Calculated properties

1. gaseous CoCl2(PMe3): PBE0-D3(BJ) (remark: a ground state's spin is unsure) energy of the BS doublet above the quartet 44.1 kJ/mol
2. gaseous La(SH)2, name: bis(sulfanyl)lanthanum: ωB97M-V//ωB97X-D3(BJ) (remark: a ground state's spin is unsure) La 6s character of the added electron's orbital in the geometry-optimised anion 65 %, La 5d character of the added electron's orbital in the geometry-optimised anion 25 %, contribution from outside the free atoms' occupied shells to the extra electron's orbital in the optimised anion 7 %, rms radius of the anion orbital holding the extra electron after geometry relaxation 2.7 Å
3. near-interface Ge dangling bond with three Ge–Si back bonds in the SiO<sub>2</sub>/unstrained Si<sub>0.75</sub>Ge<sub>0.25</sub>(001) system, d<sub>int</sub> = 0.6 Å (in Si<sub>0.75</sub>Ge<sub>0.25</sub>, from interface #2): HSE (remark: one site in one model) net spin magnetic moment in charge state +1 0.00 μ_B, shortest bond length of the Ge atom, to Si, charge state +1 2.366 Å, IAO partial charge on Ge (charge state +1) 0.16 e
4. gas-phase reaction SiMe3(OMe) + NH3 → SiMe3(NH2) + MeOH: transition-state theory on ωB97M-V//PBE0-D3(BJ) (remark: not checked against measurements; the barrier from the reactants' complex may be much higher) common logarithm of the pseudo-unimolecular rate constant in s⁻¹ at 200 °C with the co-reactant at 100 Pa -14.0, common logarithm of the pseudo-unimolecular rate constant in s⁻¹ at 300 °C with the co-reactant at 100 Pa -11.2, common logarithm of the pseudo-unimolecular rate constant in s⁻¹ at 400 °C with the co-reactant at 100 Pa -9.1
5. CH<sub>2</sub>C(O)CHCHCH* → CH<sub>2</sub>C(O)CHCCH* + H* on Mo(110): harmonic transition-state theory on r2SCAN+rVV10//rev-vdW-DF2 (remark: the same calculation in rev-vdW-DF2 missed its lab check on barriers) log10(k<sub>f</sub>/s⁻¹) at 200 °C 7.7, log10(k<sub>f</sub>/s⁻¹) at 300 °C 8.7, log10(k<sub>f</sub>/s⁻¹) at 400 °C 9.4, lg(k<sub>rev</sub>/s⁻¹) at 300 °C, site-normalised, unit coverages 3.3
6. clean TiO<sub>2</sub>(110) (rutile), etch step Cl2(g) → Cl (on 1 O) + Cl (on 1 Ti) (Cl2 breaking its Cl-Cl bond), A = 1.15 nm² per surface cell: rev-vdW-DF2//r2SCAN+rVV10 (remark: not checked against measurements; sensitive to the slab's thickness) activation energy from the adsorbed state 0.57 eV, TS energy relative to separated reactants 0.10 eV, reverse barrier 0.66 eV, maximum energy climb along the reaction path, from any state to a later one 0.57 eV
7. O-site vacancy in 3:1 In:Ga amorphous oxide (cation atomic ratio), 180-atom supercell, sample 8, E<sub>F</sub> at the CBM, referenced to ½O<sub>2</sub>: r²SCAN (remark: a learned potential made the glass; not checked against measurements) ΔE<sub>f</sub> of the most stable configuration among the sites, q = 0 2.47 eV
8. InAs (F-43m) with C on 6.25% of the As sites (1.1×10²¹ cm⁻³), periodic array of neutral dopants, at the undoped r2SCAN+rVV10 lattice, no spin-orbit coupling: r²SCAN (remark: the same calculation in HSE06 missed its lab check) computed band-gap change ΔE<sub>g</sub> for jellium hole doping of the pure host to the same carrier concentration 0.021 eV, blue shift of the absorption edge of the undoped host at the same hole concentration in jellium 0.573 eV, m*<sub>opt</sub> (undoped host + jellium, same hole concentration) 0.504 m_0, unscreened plasma energy of the undoped host at the same hole concentration with a jellium background 1.74 eV
9. the gas-phase reaction Hf(MeCp)2(CH3)2 + SiH3NHSiH3 → Hf(N(SiH3)2)(MeCp)2(CH3) + CH4, second reactant: a molecular model of an imide bridge; surface modeled: silicon nitride: ωB97M-V//ωB97X-D3(BJ) (remark: not checked against measurements) enthalpy of the singlet transition state relative to the separated reactants at 298 K 56.0 kJ/mol
10. perovskite polymorph of KNbO<sub>3</sub>, (001) epilayer, +3% equibiaxial strain, Amm2, pseudocubic axes chosen so that a ≤ b: PBEsol on r2SCAN+rVV10 geometries (remark: not checked against measurements) average a-axis dynamical effective charge of oxygen -2.57 e, site-averaged b-axis Born effective charge of oxygen -2.57 e, avg. O Born effective charge (BEC, cc component) -3.21 e
11. a-InGaZnO (In:Ga:Zn = 1:3:2), Ga atom (with a share of the trapped electrons; neighbours O at 1.85, 1.89 and 1.95 Å; nearest metal Ga at 2.54 Å; 2.38 Å from the defect) at interstitial H (charge -1; as a hydroxyl; nearest metals Ga at 2.4 Å, In at 2.7 Å, In at 2.8 Å, Ga at 3.1 Å and Zn at 3.4 Å): r2SCAN ΔSCF (remark: not checked against measurements; a learned potential made the glass; metals trap two of the electrons, and in HSE06 such forms are almost never as stable as charge +1; without the cell's charged background, about 0.2 eV higher per unit of positive charge) Ga 2p core-level binding energy shift relative to the Ga average in the defect-free film -0.51 eV
12. gaseous AsH(NMe2), name: (dimethylamido)hydridoarsenic: ωB97M-V//ωB97X-D3(BJ) (remark: not checked against measurements) ionisation energy (vertical) 6.95 eV, adiabatic ionisation energy 6.77 eV, EA_vert 0.37 eV, EA_adiab 0.92 eV, anion vertical detachment energy 1.21 eV
13. BH<sub>2</sub>OC(CF<sub>3</sub>)(CHC(CF<sub>3</sub>)(O))* → BHOC(CF<sub>3</sub>)(CHC(CF<sub>3</sub>)(O))* + H* on Ir(111): harmonic transition-state theory on optB88-vdW//rev-vdW-DF2 (remark: the same calculation in rev-vdW-DF2 missed its lab check on barriers; the saddle has no imaginary mode on a rigid slab; the barrier may be too low, as DFT didn't follow the whole path; the barrier may be far too high, as the path may not begin at the reactant's lowest pose) lg(k<sub>rev</sub>/s⁻¹) at 300 °C, site-normalised, unit coverages 4.6, log10 of the reactive sticking coefficient at 300 °C 0.0
14. Si adatom overlayer on Ru(10-15), lateral cell area: 1.35 nm²: rev-vdW-DF2 (remark: the surface itself rearranges; at best metastable in rev-vdW-DF2) adsorbate formation energy averaged over the layer, 17.7 nm⁻², with chemical potentials set by SiH<sub>4</sub>(g) and H<sub>2</sub>(g) -1.01 eV
15. gas-phase ion-pair formation e⁻ + IrCp(PH3) → Ir(PH3)⁺ + Cp⁻ + e⁻: ωB97M-V//ωB97X-D3(BJ) (remark: not checked against measurements) E<sub>th</sub> (thermochemical, 0 K) 8.72 eV
16. a vacancy of O at the 180° domain wall on (100) in polar orthorhombic (Pca21) Hf0.5Zr0.5O2, with the tetragonal pattern reversed and the polar layers in register, cations ordered in planes that alternate along c, charge +2, defect at (0.25, 0.75, 0.25) of the non-polar parent's cell, 3-fold O site, one defect per 51 Å² of wall, wall moving with oxygen crossing the cation plane: HSE06 on r2SCAN+rVV10 geometries (remark: not checked against measurements; the wall slides freely from some places; the top may be too high, as the path runs back on itself; a well on the path isn't counted; uncorrected for its images' field, which can attract the wall) overall DW propagation barrier across the defect site (easier direction) 1.322 eV, overall energy barrier for the domain wall to pass the defect, harder direction 1.405 eV
17. fluorine-on-oxygen substitutional defect in amorphous indium-gallium-zinc oxide (In:Ga:Zn molar ratio of 1:4:1), oxygen position formerly bound to two zinc atoms at 1.96 and 1.98 Å, gallium at 2.02 Å and indium at 2.17 Å: HISS (remark: a learned potential made the glass; not checked against measurements; one site in one model) (+/-) charge transition level below the CBM 0.15 eV
18. diamond-cubic Ge, Al–F defect pair (Al<sub>Ge</sub>–F<sub>i</sub>), at the measured lattice, charge 0, atom: Ge with 1 Al at 2.42 Å and 3 Ge at 2.43 to 2.44 Å, 2.4 Å from the defect: r2SCAN ΔSCF (remark: such values missed their lab check; one k-point can split like atoms by about 0.3 eV) Ge 2p core-level binding energy shift from the defect-free crystal -0.42 eV, initial-state component of the germanium 2p XPS chemical shift, referenced to the defect-free host -0.42 eV, final-state contribution to the Ge 2p core-level shift relative to the perfect crystal 0.00 eV
19. clean copper (111) surface, ordered monolayer of the sulfonic acid C6H6O3S (R-SO3H → RSO3* + ½ H2, R = phenyl), coverage 5.21 molecules nm⁻², 2 per surface cell: rev-vdW-DF2 (remark: this kind of calculation missed its lab check; such changes were mostly too negative) ΔWF upon coating -1.89 eV
20. fragmentation of an isolated SiF<sub>3</sub>(NCO) molecule into SiF<sub>3</sub>⁻ and NCO upon electron attachment: PBE0-D3(BJ)//ωB97X-D3(BJ) (remark: not checked against measurements) E<sub>th</sub> (thermochemical, 0 K) 3.07 eV
21. decomposition of chemisorbed or physisorbed CHNH to surface-bound HCN and H on Hf/N-terminated HfN(100): harmonic transition-state theory on rev-vdW-DF2 (remark: this method missed its lab check on barriers; the program warned about an electronic state) log10(k<sub>f</sub>/s⁻¹) at 200 °C -0.3, log10(k<sub>f</sub>/s⁻¹) at 300 °C 2.1, log10(k<sub>f</sub>/s⁻¹) at 400 °C 3.7, lg(k<sub>rev</sub>/s⁻¹) at 300 °C, site-normalised, unit coverages 1.2
22. gaseous Zr(NEt2)4, name: tetrakis(diethylamido)zirconium: ωB97M-V//ωB97X-D3(BJ) N 2p contribution to the orbital from which the electron is removed in vertical ionisation 74 %, H 1s contribution to the orbital from which the electron is removed in vertical ionisation 12 %, C 2p contribution to the orbital from which the electron is removed in vertical ionisation 7 %, Zr 4d contribution to the orbital from which the electron is removed in vertical ionisation 4 %, RMS radius of the vertically ionized orbital 2.0 Å
23. substrate-free HfO<sub>2</sub> film 5 cation layers thick, cut parallel to the (-111) plane of the monoclinic P21/c crystal, NH<sub>3</sub> uptake: 1 per 44 Å² per face: r2SCAN+rVV10 (remark: not checked against measurements) specific surface energy (mean of both faces, relative to the crystal and free NH3 at 0 K) 1.0 J m-2, energy with respect to the bulk monoclinic (P21/c) phase and isolated NH<sub>3</sub> at 0 K 269.0 meV per cation, E<sub>ads</sub> per NH<sub>3</sub> on the clean slab (negative if exothermic) -1.401 eV
24. Si–C bond cleavage by aqueous OH⁻ in the low-k organosilicate cluster model Si(OSiH<sub>3</sub>)(OH)<sub>2</sub>-CH<sub>3</sub>, 3 additional explicit water molecules, 1 M etchant, associative mechanism: ωB97M-V/C-PCM//B3LYP-D4 (remark: this method missed its lab check; B3LYP-D4 and ωB97M-V disagree, so the saddle may be misplaced) largest free energy barrier at 25 °C measured from the reactants or any preceding minimum 127.4 kJ/mol, log10 of the per-bond transition state theory rate in s⁻¹ at 25 °C in 1 M etchant -9.5
25. one Li atom on free-standing monolayer 1H-WS2 with one S vacancy in the upper face: RPBE on r2SCAN+rVV10 geometries (remark: the same calculation in r2SCAN+rVV10 missed its lab check; the path crosses beside the opening) energy at the top of the pass-through barrier, relative to the atom far from the sheet 3.40 eV, energy at the through-sheet saddle point with respect to an adatom on the defect-free sheet 4.35 eV
26. a-WO<sub>3</sub> with 4.1 OH/nm² (W native oxide model), reaction O-H* + Ru(EtCp)(NC4H4) → O-Ru(NC4H4)* + EtCpH (Ru(EtCp)(NC4H4) = (ethylcyclopentadienyl)(pyrrolyl)ruthenium), surface cell area 1.46 nm², p = 10 Pa: transition-state theory on rev-vdW-DF2//r2SCAN+rVV10 (remark: this method missed its lab check on sticking probabilities; a lower path may exist; one patch of a glass that a learned potential made; with estimated vibrations) log10(r<sub>net</sub> / s⁻¹) per site at 150 °C, competing reactions neglected -11.2, log10(r<sub>net</sub> / s⁻¹) per site at 250 °C, competing reactions neglected -8.5, log10(r<sub>net</sub> / s⁻¹) per site at 350 °C, competing reactions neglected -6.7, log10(r<sub>net</sub> / s⁻¹) per site at 450 °C, competing reactions neglected -5.5
27. LuRu intermetallic (space group Pm-3m, cubic): GGA-PBEsol (remark: not checked against measurements) ρ₀λ product (constant mean free path approximation) 6.54 ×10⁻¹⁶ Ω m²
28. a-InGaZnO (In:Ga:Zn = 2:3:1), Ga atom (with a share of the trapped electrons; neighbours O at 1.83, 1.88 and 1.94 Å; nearest metal Ga at 2.48 Å; 1.69 Å from the defect) at an O vacancy (charge 0; the missing O was bonded to 1 In and 2 Ga; nearest metals Ga at 1.4 Å, Ga at 1.7 Å, In at 2.3 Å, Ga at 3.5 Å and Zn at 3.6 Å): r²SCAN (remark: such values missed their lab check; a learned potential made the glass) nuclear quadrupole coupling constant C_Q of ⁷¹Ga -20.8 MHz, electric field gradient asymmetry parameter 0.52
29. polar orthorhombic (Pca21) Hf0.5Zr0.5O2 with Ce on 6.25% of the cation sites, (111) film at +2% biaxial strain, one quasi-random Hf15Zr15Ce2O64 cell, uniform polarization reversal with oxygen crossing the cation planes, through Pbcm: r2SCAN+rVV10 mean anion travel with respect to the cation sublattice 0.768 Å, effective charge of an anion over its travel -2.04 e
30. gas-phase reaction [InBr3]2 → 2 InBr3: a collision-limit estimate on ωB97M-V//PBE0-D3(BJ) (remark: not checked against measurements) log10 of the upper limit to the high-pressure-limit rate constant (s⁻¹) at 200 °C 6.3, log10 of the upper limit to the high-pressure-limit rate constant (s⁻¹) at 300 °C 8.5, log10 of the upper limit to the high-pressure-limit rate constant (s⁻¹) at 400 °C 10.0
31. regular O atom near the interface of amorphous SiO2 on β-Ga2O3(-201), 1.2 Å into the β-Ga2O3 from interface 2, total charge +1, reaction: O-H → H on another O, sought towards the channel's middle: r2SCAN + transition-state theory with a kT/h prefactor (remark: one path at one site in one model; not checked against measurements) log10 of the ZPE-corrected forward rate constant in s⁻¹ at 125 °C 3.8, log10 of the ZPE-corrected forward rate constant in s⁻¹ at 400 °C 7.8, log10 of the ZPE-corrected reverse rate constant in s⁻¹ at 125 °C 0.7, log10 of the ZPE-corrected reverse rate constant in s⁻¹ at 400 °C 5.9
32. 1T-HfS2 (space group P-3m1), O on S's site: DD-RSH-CAM d<sub>min</sub>(O–Hf), q = 0 2.09 Å, magnitude of the O displacement from its lattice site for defect charge 0 0.75 Å